DFT results

Q: What does DD-RSH-CAM with spin-orbit coupling give for ordered Mg₀.₇₅Cd₀.₂₅Se in Pmn2₁?
A: The theoretical excess of the smallest direct bandgap over the fundamental bandgap at the DD-RSH-CAM level is 0.00 eV.

Q: What does DD-RSH-CAM with spin-orbit coupling give for La₃YSc₄O₁₂ in Pm?
A: The theoretical excess of the smallest direct bandgap over the fundamental bandgap at the DD-RSH-CAM level is 0.00 eV.

Task: estimate the DD-RSH-CAM result for C₆O₂F₄ in P2₁/c.
Answer: theoretical excess of the smallest direct bandgap over the fundamental bandgap at the DD-RSH-CAM level 0.06 eV

Task: estimate the DD-RSH-CAM with spin-orbit coupling result for Ra₃La₄O₉ in Cc.
Answer: theoretical excess of the smallest direct bandgap over the fundamental bandgap at the DD-RSH-CAM level 0.03 eV

Task: estimate the DD-RSH-CAM with spin-orbit coupling result for BiInS₃ in P2₁/m.
Answer: theoretical excess of the smallest direct bandgap over the fundamental bandgap at the DD-RSH-CAM level 0.13 eV

Q: What does DD-RSH-CAM with spin-orbit coupling give for Zr3GeO8 in I-42m?
A: The theoretical excess of the smallest direct bandgap over the fundamental bandgap at the DD-RSH-CAM level is 0.20 eV.

Task: estimate the DD-RSH-CAM with spin-orbit coupling result for calcite-type InBO₃.
Answer: theoretical excess of the smallest direct bandgap over the fundamental bandgap at the DD-RSH-CAM level 0.52 eV

Q: What does DD-RSH-CAM give for Mg₂Si in Fm3̄m?
A: The theoretical excess of the smallest direct bandgap over the fundamental bandgap at the DD-RSH-CAM level is 1.87 eV.

Q: What does DD-RSH-CAM with spin-orbit coupling give for BiS₂ in C2/m?
A: The theoretical excess of the smallest direct bandgap over the fundamental bandgap at the DD-RSH-CAM level is 0.00 eV.

Task: estimate the DD-RSH-CAM with spin-orbit coupling result for CdZn₂Te₃ in Imm2.
Answer: theoretical excess of the smallest direct bandgap over the fundamental bandgap at the DD-RSH-CAM level 0.00 eV

Task: estimate the DD-RSH-CAM with spin-orbit coupling result for CuZn₂AlS₄ in I4̄2m.
Answer: theoretical excess of the smallest direct bandgap over the fundamental bandgap at the DD-RSH-CAM level 0.00 eV

Task: estimate the DD-RSH-CAM with spin-orbit coupling result for Sc₂Zr₅O₁₃ in R3.
Answer: theoretical excess of the smallest direct bandgap over the fundamental bandgap at the DD-RSH-CAM level 0.01 eV

Task: estimate the DD-RSH-CAM with spin-orbit coupling result for TiNb₃O₆ in R3̄.
Answer: theoretical excess of the smallest direct bandgap over the fundamental bandgap at the DD-RSH-CAM level 0.22 eV

Task: estimate the DD-RSH-CAM result for CaAlO(BO₃) in Ccc2.
Answer: theoretical excess of the smallest direct bandgap over the fundamental bandgap at the DD-RSH-CAM level 0.00 eV

Task: estimate the DD-RSH-CAM with spin-orbit coupling result for hexagonal InGaO3 in P63/mmc.
Answer: theoretical excess of the smallest direct bandgap over the fundamental bandgap at the DD-RSH-CAM level 0.21 eV

Q: What does DD-RSH-CAM with spin-orbit coupling give for Ag2HgSiSe4 in I-42m?
A: The theoretical excess of the smallest direct bandgap over the fundamental bandgap at the DD-RSH-CAM level is 0.03 eV.